Calculated properties

When a neutral Sn atom on Si's site in hydrogen-covered Si(001) with a (2×1) reconstruction (simulation box cross-sectional area: 2.36 nm2) is calculated with HSE06-D3(BJ)//r²SCAN+rVV10 (remark: r2SCAN+rVV10 missed its lab check), the segregation energy from the ninth atomic layer to the sixth atomic layer (negative if favourable) is 0.00 eV.
When a neutral Sb atom on Si's site in bare Si(001)(2×1) in a four-dimer periodic model (slab model with a 1.18 nm² lateral cell) is calculated with HSE06-D3(BJ)//r²SCAN+rVV10 (remark: r2SCAN+rVV10 missed its lab check), the E_seg, 9th → 6th layer (negative if favorable) is -0.24 eV.
When a neutral Ge atom on Si's site in clean Si(001)-(2×1) under +1.5% biaxial strain (slab model with a 2.44 nm² lateral cell) is calculated with RPBE//r²SCAN+rVV10 (remark: r2SCAN+rVV10 missed its lab check), the E_seg, 9th → 6th layer (negative if favorable) is 0.00 eV.
We ran HSE06-D3(BJ)//r²SCAN+rVV10 on a neutral C atom on Si's site in clean Si(001)-2×1, strained by +1.5% in its plane (simulation box cross-sectional area: 2.44 nm2) (remark: r2SCAN+rVV10 missed its lab check) and found that its segregation energy from the ninth atomic layer to the sixth atomic layer (negative if favourable) is -0.03 eV.